{"compound": "GaMg2AgTe4", "space_group": "I-42m, tetragonal", "system": "vanadium substitutional on Ga", "method": "the study of a defect (r²SCAN+rVV10, against HSE06's band edges)", "defect formation energy at mid-gap under the most favorable growth conditions [eV]": 0.91}
{"compound": "CuAu-ordered GaInSb2", "system": "N at an interstitial site (N_i)", "method": "the study of a defect (r²SCAN+rVV10, against HSE06's band edges)", "defect formation energy at mid-gap under the most favorable growth conditions [eV]": 3.45, "formation energy of the interstitial with the Fermi level at midgap, referenced to the pure element [eV]": 2.42}
{"compound": "layered monoclinic GeS2", "system": "Sb substitutional on Ge (Sb_Ge)", "method": "the study of a defect (r²SCAN+rVV10, against HSE06's band edges)", "defect formation energy at mid-gap under the most favorable growth conditions [eV]": 1.16}
{"compound": "Hg3ZnS4", "space_group": "P-43m", "system": "interstitial Be", "method": "the study of a defect (r²SCAN+rVV10, against HSE06's band edges)", "defect formation energy at mid-gap under the most favorable growth conditions [eV]": 0.79, "formation energy of the interstitial with the Fermi level at midgap, referenced to the pure element [eV]": -1.20}
{"compound": "CdI2-type SiS2", "system": "N substitutional on S (N_S)", "method": "the study of a defect (r²SCAN+rVV10, against HSE06's band edges, with one trapped carrier's self-interaction removed)", "defect formation energy at mid-gap under the most favorable growth conditions [eV]": 2.46}
{"compound": "In2TeSe4", "space_group": "I4/m", "system": "C on Se's site", "method": "the study of a defect (r²SCAN+rVV10, against HSE06's band edges)", "defect formation energy at mid-gap under the most favorable growth conditions [eV]": 4.70}
{"compound": "pyrochlore Ta2Ca2O7", "system": "Be at an interstitial site (Be_i)", "method": "the study of a defect (r²SCAN, against HSE06's band edges, with one trapped carrier's self-interaction removed)", "defect formation energy at mid-gap under the most favorable growth conditions [eV]": -0.33, "formation energy of the interstitial with the Fermi level at midgap, referenced to the pure element [eV]": -1.74}
{"compound": "GaZn3AgS5", "space_group": "P1, triclinic", "system": "Fe substitutional on Ga (Fe_Ga)", "method": "the study of a defect (r²SCAN, against HSE06's band edges)", "defect formation energy at mid-gap under the most favorable growth conditions [eV]": 0.37}
{"compound": "Be4CdTe5", "space_group": "I-4m2, tetragonal", "system": "Ag substitutional on Cd (Ag_Cd)", "method": "the study of a defect (r²SCAN+rVV10, against HSE06's band edges)", "defect formation energy at mid-gap under the most favorable growth conditions [eV]": -0.53}
{"compound": "DyK3As2S8", "space_group": "C2/c, monoclinic", "system": "Ca at an interstitial site (Ca_i)", "method": "the study of a defect (r²SCAN+rVV10, against HSE06's band edges)", "defect formation energy at mid-gap under the most favorable growth conditions [eV]": 2.39, "formation energy of the interstitial with the Fermi level at midgap, referenced to the pure element [eV]": -2.55}
{"compound": "TeS2", "space_group": "R-3m", "system": "interstitial Ag", "method": "the study of a defect (r²SCAN+rVV10, against HSE06's band edges)", "defect formation energy at mid-gap under the most favorable growth conditions [eV]": -0.51, "formation energy of the interstitial with the Fermi level at midgap, referenced to the pure element [eV]": -0.79}
{"compound": "Zn2MgSe3", "space_group": "Cc, monoclinic", "system": "As substitutional on Se (As_Se)", "method": "the study of a defect (r²SCAN, against HSE06's band edges, with one trapped carrier's self-interaction removed)", "defect formation energy at mid-gap under the most favorable growth conditions [eV]": 0.78}